{"formula": "Ti2ZnSb3", "sg": "P42/nmc", "xc": "r2SCAN", "maximum atomic magnetic moment μ_max [μ_B]": 0.39, "spontaneous magnetization [T]": 0.10, "magnitude of the spin polarisation P at the Fermi energy [%]": 17, "FM stabilisation energy against the most favourable competing order [meV per magnetic atom]": 7}